Simulation summary

rhombohedral CdSiF6 (space group R-3, No. 148) by r2SCAN+D4+SOC -> cell volume per atom 12.0 Å3/atom
monoclinic ZnInGaHfN4 (space group Pm, No. 6) by SCAN+rVV10 -> cell volume per atom 13.3 Å3/atom
tetragonal Ag2ZnGeS4 (space group I-42m, No. 121) by HSE12s -> cell volume per atom 21.8 Å3/atom
Pb2Fe2OS2F2 (space group I4/mmm) by HISS -> cell volume per atom 16.7 Å3/atom
tetragonal Cs5AgCl4 (space group I4/mmm, No. 139), +1.6% uniaxial strain along [001] by r2SCAN -> cell volume per atom 45.4 Å3/atom
monoclinic Ba2N2H (space group C2/c, No. 15), -2% biaxial strain in the (001) plane by SevenNet-0 (machine-learned potential) -> cell volume per atom 21.3 Å3/atom
orthorhombic CuSn3O4 (space group Pmm2, No. 25) by rVV10 -> cell volume per atom 18.1 Å3/atom
orthorhombic Cs2SnBrCl3I2 (space group Fmm2, No. 42) by PBEsol -> cell volume per atom 35.9 Å3/atom